When monoclinic lead bismuth selenide Pb7Bi4Se13 (space group C2/m, No. 12) is calculated with perturbation theory (r2SCAN), the electronic permittivity, as AMSET was given it is 16.1.
We ran perturbation theory (r2SCAN) on rhombohedral NaBiTeSe (space group R3m, No. 160) (temperature: 900, bands: hse06, carriers: holes, doping: 19) and found that its electronic permittivity, as AMSET was given it is 10.6.
When orthorhombic lead hafnium selenide Pb2HfSe4 (space group Pbam, No. 55) (temperature: 900, bands: hse06, carriers: electrons, doping: 19) is calculated with perturbation theory (r2SCAN), the electronic permittivity, as AMSET was given it is 10.4.
We ran perturbation theory (r2SCAN) on hexagonal strontium bismuth nitride Sr3BiN (space group P63/mmc, No. 194) (temperature: 600, bands: hse06, carriers: holes, doping: 19) and found that its electronic permittivity, as AMSET was given it is 9.1.
We ran perturbation theory (r2SCAN) on rhombohedral Sn2Ge3Te5 (space group R3m, No. 160) (temperature: 600, bands: hse06, carriers: electrons, doping: 19) and found that its electronic permittivity, as AMSET was given it is 40.6.
We ran perturbation theory (r2SCAN) on trigonal thallium copper sulfide TlCu3S2 (space group P-3m1, No. 164) (temperature: 900, bands: hse06, carriers: holes, doping: 19) and found that its electronic permittivity, as AMSET was given it is 7.4.
When PbSnS2 (space group P21/c) (temperature: 600, bands: hse06, carriers: electrons, doping: 19) is calculated with perturbation theory (r2SCAN), the electronic permittivity, as AMSET was given it is 11.8.
When cubic yttrium carbide Y4C3 (space group I-43d, No. 220) (temperature: 600, bands: hse06, carriers: holes, doping: 19) is calculated with perturbation theory (r2SCAN), the electronic permittivity, as AMSET was given it is 13.8.
When cubic lanthanum gold antimonide La3Au3Sb4 (space group I-43d, No. 220) (temperature: 600, bands: hse06, carriers: holes, doping: 19) is calculated with perturbation theory (r2SCAN), the electronic permittivity, as AMSET was given it is 22.5.
When triclinic YScTe2SeS (space group P1, No. 1) (temperature: 600, bands: hse06, carriers: holes, doping: 19) is calculated with perturbation theory (r2SCAN), the electronic permittivity, as AMSET was given it is 29.9.
When tetragonal copper magnesium niobium telluride Cu4MgNb2Te8 (space group I-42m, No. 121) is calculated with perturbation theory (r2SCAN), the electronic permittivity, as AMSET was given it is 7.9.
We ran perturbation theory (r2SCAN) on rhombohedral Mg3As2Te2Se4 (space group R-3m, No. 166) (temperature: 600, bands: hse06, carriers: electrons, doping: 19) and found that its electronic permittivity, as AMSET was given it is 13.3.
We ran perturbation theory (r2SCAN) on Au3Sn5P6 (space group I-43m) (temperature: 600, bands: hse06, carriers: holes, doping: 19) and found that its electronic permittivity, as AMSET was given it is 21.8.
When NaLi2Bi (space group Fm-3m) (temperature: 300, bands: hse06, carriers: electrons, doping: 19) is calculated with perturbation theory (r2SCAN), the electronic permittivity, as AMSET was given it is 9.6.
When orthorhombic Tl2SeS (space group Fmmm, No. 69) (temperature: 600, bands: hse06, carriers: holes, doping: 19) is calculated with perturbation theory (r2SCAN), the electronic permittivity, as AMSET was given it is 9.5.
When cubic thorium rhodium antimonide ThRhSb (space group F-43m, No. 216) (temperature: 900, bands: hse06, carriers: holes, doping: 19) is calculated with perturbation theory (r2SCAN), the electronic permittivity, as AMSET was given it is 18.0.
When monoclinic Te8S (space group C2, No. 5) (temperature: 300, bands: hse06, carriers: electrons, doping: 19) is calculated with perturbation theory (r2SCAN), the electronic permittivity, as AMSET was given it is 24.0.
We ran perturbation theory (r2SCAN) on orthorhombic Ag2GeTeSe2 (space group Cmc21, No. 36) (temperature: 600, bands: hse06, carriers: holes, doping: 19) and found that its electronic permittivity, as AMSET was given it is 10.4.
We ran perturbation theory (r2SCAN) on cubic lithium titanium rhodium silicide LiTiRhSi (space group F-43m, No. 216) (temperature: 900, bands: hse06, carriers: holes, doping: 19) and found that its electronic permittivity, as AMSET was given it is 17.8.
When In4Se3S (space group P63mc) is calculated with perturbation theory (r2SCAN), the electronic permittivity, as AMSET was given it is 6.9.
When rhombohedral KPbLaSn2Te5 (space group R3m, No. 160) (temperature: 600, bands: hse06, carriers: electrons, doping: 19) is calculated with perturbation theory (r2SCAN), the electronic permittivity, as AMSET was given it is 13.0.
When hexagonal cadmium(II) telluride (space group P6422, No. 181) is calculated with perturbation theory (r2SCAN), the electronic permittivity, as AMSET was given it is 9.9.
When monoclinic SnGeTe2 (space group Cm, No. 8) (temperature: 900, bands: hse06, carriers: electrons, doping: 19) is calculated with perturbation theory (r2SCAN), the electronic permittivity, as AMSET was given it is 31.8.
When rhombohedral silver gold tantalum telluride Ag3Au3Ta2Te8 (space group R3m, No. 160) (temperature: 300, bands: hse06, carriers: holes, doping: 19) is calculated with perturbation theory (r2SCAN), the electronic permittivity, as AMSET was given it is 8.0.